When Al3Co2Rh3 (P4/mmm) is calculated with PET-OMat-S (machine-learned potential), the B0 is 181 GPa.

When CaRuIn (Pnma) is calculated with PBEsol, the B0 is 78 GPa.

When C6HfZr5 (P6/mmm) is calculated with r2SCAN, the B0 is 193 GPa.

When Cu2ScTe4Y (P2/m) is calculated with MACE-MPA-0+D3(BJ) (machine-learned potential), the B0 is 47 GPa.

We ran MACE-MPA-0 (machine-learned potential) on MnRu2Zn (Fm-3m) (remark: not the ground state) and found that its B0 is 211 GPa.

We ran PET-OMat-S (machine-learned potential) on As2Mg2Zn (Ibam) and found that its B0 is 56 GPa.

When CePdSi (P63/mmc) is calculated with r2SCAN, the B0 is 106 GPa.

We ran PET-OMat-S (machine-learned potential) on Be3Hg5S7Se (P3m1) and found that its B0 is 55 GPa.

When KIn2GaI4 (P2/m) is calculated with PBEsol, the B0 is 17 GPa.

We ran MACE-MPA-0 (machine-learned potential) on As2CsNa4Rb (Pmm2) and found that its B0 is 15 GPa.

We ran HSE06 on AgAu2In2Ni (P3m1) and found that its B0 is 100 GPa.

We ran SevenNet-0 (machine-learned potential) on H6SnTi (Fm-3m) and found that its B0 is 50 GPa.

When PtNi5Si6 (Pmm2) is calculated with r2SCAN, the B0 is 185 GPa.

We ran SevenNet-l3i5 (machine-learned potential) on CdPb4SeTe4 (I4/mmm) and found that its B0 is 32 GPa.

We ran PBEsol on FeIr4SnZn2 (P4/mmm) and found that its B0 is 240 GPa.

When AlTi4W5 (P4/mmm) is calculated with PBEsol, the B0 is 206 GPa.

When NpZn3 (Pm-3m) is calculated with PBEsol (remark: not the ground state), the B0 is 75 GPa.

We ran PET-OMat-S (machine-learned potential) on Zr4W (I4/m) and found that its B0 is 88 GPa.

When KTlBiH (P3m1) is calculated with r2SCAN, the B0 is 18 GPa.

We ran PBEsol on F4Gd3O2 (I4/mmm) and found that its B0 is 92 GPa.

We ran PBEsol on GeMgO6Sc2 (R3) and found that its B0 is 168 GPa.

When I6LaNaTl2 (R3) is calculated with r2SCAN, the B0 is 14 GPa.

We ran PET-OMat-S (machine-learned potential) on NNbZr3 (Pm-3m) and found that its B0 is 153 GPa.

We ran PET-MAD-S 1.6 (machine-learned potential) on AgAlGeS4 (P1) and found that its B0 is 33 GPa.